Gd-Al compound GdAl, thin (110)-oriented layer, thickness: approx. 8 Å by DFT-PBEsol => lattice constant a 3.583 Å, cell length b 5.067 Å, mean nearest-neighbour (NN) spacing 3.101 Å, thickness excluding van der Waals radii 5.192 Å
orthorhombic rubidium manganese selenide Rb2Mn3Se4 (Ibam, orthorhombic) by HLE16 (remark: not the ground state) => largest atomic spin magnetic moment 4.561 μB